First-principles data

Crystal & Space group & Case & Functional & Calculated band gap [eV] \\
\hline
tantalum disulfide & No. 187 & cell parameters taken from TaSe2 & BEEF-vdW & 0.00 \\
barium aluminum tantalate & No. 225 & - & HSE & 5.19 \\
BaSbTe2F & No. 123 & - & HSEsol & 0.00 \\
Zr2InN & P63/mmc & +4.5% shear strain between [0001] and [1-100] & HSE & 0.00 \\
carbon diselenide & No. 136 & - & rVV10 & 1.90 \\
Cs-Zn-Bi compound CsZn4Bi3 & No. 123 & - & HSE & 0.00 \\
Hg2SO4 & P2/c & -2.4% uniaxial strain along [010] & r2SCAN+rVV10 & 2.25 \\
La-Ca compound LaCa6 & No. 148 & - & HSE & 0.00 \\